r²SCAN run on Mg4S2SeTe (P3m1), neutral Se-on-Te antisite, 32-atom cell, from the pure elements (remark: doubtful: it includes the strain energy of another functional's geometry) finished: defect formation energy = -0.98 eV
GGA-PBE run on ordered In₁.₅Al₀.₅O₃ (R3), zinc substitutional on aluminum (Zn_Al), 1 in 4 finished: net spin moment of the cell = 0.999 μB, largest spin moment on one atom = 0.098 μB
PBE0+D3(BJ)-ATM run on Zn₂ZrTiO₆ (C2/m) finished: theoretical band gap = 4.60 eV
GGA-PBEsol run on ordered Hf₀.₆Zr₀.₄N (C2/m), neutral native nitrogen interstitial (Nᵢ), 30-atom cell, from the pure elements (remark: doubtful) finished: defect formation energy = 2.84 eV
GGA-PBE run on PbTiO₃ (Amm2) (remark: doubtful) finished: lattice constant b = 5.703 Å, lattice constant c = 5.874 Å
DFT-LDA run on CrNbO₄ (I4̄m2), (100) surface plane, 7.7 Å film finished: electron affinity = 4.96 eV
MACE-MPA-0 (machine-learned potential) run on Ta2V2CN3 (Fmm2) finished: volume = 10.1 Å³ per atom
GGA-PBEsol run on ordered Ge₀.₇₅Si₀.₂₅O₂ (Pmmm), antimony substitutional on germanium (Sb_Ge) (site 3 of 3), 1 in 12 finished: substitution energy = 3.27 eV
GGA-PBE run on FeNiSi₂ (P2₁), (001) surface plane, 8.9 Å film (remark: doubtful) finished: mean distance to the nearest neighbour = 2.282 Å, distance between the film's outermost nuclei = 8.145 Å, shortest distance between two atoms = 2.234 Å
PET-OMat-S (machine-learned potential) run on TaAsBr (R3m), 2D form, 1 layer (remark: doubtful: it includes the strain energy of another functional's geometry) finished: energy of formation = -0.39 eV per atom
HSE run on MnCr2S4 (I41/amd), neutral Cr-on-Mn antisite, 28-atom cell finished: largest spin moment on one atom = 4.260 μB
DFT-LDA run on TiCoSi (Pnma), (010) surface plane, 3.7 Å film finished: density of states within about 0.2 eV of the Fermi level = 0.895 states/eV per atom